pristine Al(111) after an uptake of 14.5 O atoms nm⁻², recoil ejection of O from the surface, outermost O atom with 3 O-Al bonds to the surface, 11.43 eV recoil along the outward surface normal, 0.83 nm² cell, 0 K, single trajectory by r2SCAN molecular dynamics → magnetic moment within the O's atomic spheres (at 4.69 fs) 0.00 μB, magnetic moment within the O's atomic spheres (at 10.04 fs) 0.00 μB, magnetic moment within the O's atomic spheres (at 15.58 fs) 0.58 μB, magnetic moment within the O's atomic spheres (at 24.03 fs) 1.02 μB, magnetic moment within the O's atomic spheres (at 34.04 fs) 1.18 μB, magnetic moment within the O's atomic spheres (at 43.59 fs) 1.28 μB
N dangling bond (back-bonded to two Si) near the SiO2/Si3N4 interface, 6.6 Å into the amorphous Si3N4 from interface 2, total charge 0, reaction: N-H → bare N + H on a nearby anion by HSE06 + transition-state theory with a kT/h prefactor (remark: one path at one site in one model; not checked against measurements) → log10 of the zero-point-corrected forward rate per second (at 125 °C) -6.4, log10 of the zero-point-corrected forward rate per second (at 400 °C) 1.7